Computed values

Formula  Symmetry  Case  Functional  Remark  Result
HfZrAuAg  P4mm  -  PET-OMAD-S (machine-learned potential)  -  mean atomic volume 19.1 Å³/atom
Hf$_{8}$C$_{3}$N$_{2}$  C2/m  $\mathrm{V_{C}}^{0}$ defect (site 2 of 2), 26-atom supercell, elemental reference states  PET-OMAD-S (machine-learned potential)  -  ΔE$_{f}$ 2.72 eV
cubic K$_{2}$GeF$_{6}$(111) surface  -  film 14.2 angstroms in thickness  DFT (r2SCAN)  -  surface energy per unit area 0.13 J m-2
ordered Hg$_{0.6}$Zn$_{0.4}$Te(100) surface  Imm2  film 8.9 angstroms in thickness  Stillinger-Weber (force field)  -  surface energy per unit area 0.52 J m-2
InGa$_{2}$Al$_{3}$Sb$_{2}$P$_{4}$  P1  -  vdW-DF2  doubtful: it includes the strain energy of another functional's geometry  E$_{f}$ -0.37 eV per atom
Ti$_{2}$TaZn$_{6}$(10$\bar{1}$0) surface  P6/mmm  film 6.3 angstroms in thickness  DFT (PBEsol)  -  surface energy per unit area 1.82 J m-2
Co$_{5}$Pd(11$\bar{2}$0) surface  P$\bar{3}$m1  film 7.6 angstroms in thickness  hybrid DFT (HSE06)  doubtful: it includes the strain energy of another functional's geometry  surface energy per unit area 1.72 J m-2
Ta$_{2}$W(10$\bar{1}$0) surface  P$\bar{3}$m1  film 7.9 angstroms in thickness  r2SCAN+SOC  -  density of electronic states g(E) within roughly 0.2 eV on either side of the Fermi level 1.189 states/eV per atom